Simulation summary

compound, space group, theory, remark, result
CGe6Si, #156, DFT (r2SCAN), -, density 5.024 g/cc; average nearest-neighbor distance 2.249 Å; a-axis lattice constant 3.804 Å; lattice parameter c 12.55 Å; mean C-site bond distance (CN = 4) 2.186 Å
VTiSi, #139, hybrid DFT (HSE06), without LO-TO splitting, highest Γ-point phonon frequency 435 cm⁻¹
Ba2ZrS2Se2, #139, DFT (r2SCAN), -, minimum optical phonon frequency ω_min at the Γ point (imaginary modes negative) 58.43 cm⁻¹; directionally averaged lattice thermal conductivity κL at 300 K 2.182 W/m·K; lattice contribution to the thermal conductivity normal to the c axis at 300 K 2.592 W/m·K; c-axis lattice thermal conductivity at 300 K 1.363 W/m·K; average κL at 300 K (isotopically pure) 2.205 W/m·K
TiTaAlC, P63mc, hybrid DFT (HSE06), doubtful: it includes the strain energy of another functional's geometry, E_form -0.8 eV per atom